Simulation summary

formula; symmetry; case; functional; remark; theoretical VBM–CBM gap [eV]; measured
WTa₃N₄; P6̄m2, #187; -; HSE06; -; 0.00; -
LuLi₂O₆Br; R3̄, #148; at p = 8 GPa; HSE06; -; 3.67; -
Cd₃MgO₄; P4̄3m, #215; [110] axis strained uniaxially by +1.5%; HSE06; -; 1.79; -
Sn₂Pb₂SeTe₃; R3m, #160; (0001) plane strained biaxially by +1%; r2SCAN; doubtful: the cells may differ in a second way, such as a distortion that only some of them made, so their differences needn't come from the stated change; 0.43; -
CuLuGe; P6₃/mmc, #194; -; HSE06; -; 0.00; -
SrNa₂Br₄; C2/m, #12; -; PBEsol; -; 4.07; -
Ir₃Mg; Imm2, #44; at p = 12 GPa; HISS+SOC; -; 0.00; -
CrMoV₂; Immm, #71; -; HSE03; -; 0.00; -
RbScGeBr3Cl3; P1; -; HSE06; -; 4.09; -
GaCdAsSe; R3m, #160; cell parameters taken from CdGaAsS; LDA; -; 0.32; -
Au₂NaKTe₂; Amm2, #38; cell parameters taken from KNaAu₂Se₂; PBEsol; -; 1.12; -
CaSbO₂Cl; P2₁/m, #11; (001) plane strained biaxially by -2%; evGW@r2SCAN; -; 5.54; -
NbC; P-62m; -; r2SCAN; -; 0.00; NbC (phase not stated): band gap 0 eV (a metal, no gap)
AuPt₃; P4/mmm, #123; -; PBEsol; -; 0.00; -
Ti4TaV3Mn2; Amm2; +1% uniaxial strain along [100]; r2SCAN; -; 0.00; -
YNaSSe; R3m, #160; -; PBEsol; -; 1.82; -
L12 Rh₃Ta; Pm3̄m, #221; -; LDA; -; 0.00; -
HgCdSeTe; R3m, #160; (0001) plane strained biaxially by +1%; HSE06; -; 0.22; -
Fe3GaSb2; P6/mmm; -; HSE06; -; 0.00; -
As₃GaN₄; P3m1, #156; -; HISS; -; 0.00; -
rocksalt yttrium nitride; -; (001) plane strained biaxially by +0.5%; HISS; -; 1.59; unstrained YN (Fm-3m): band gap 1.5 eV
alpha-lithium boron nitride; -; -; LDA; -; 3.43; -
RhAg₂KF₆; R3̄, #148; -; sX-LDA; -; 4.12; -
Sn₂Li₃NaO₆; P1, #1; -; r2SCAN; -; 2.91; -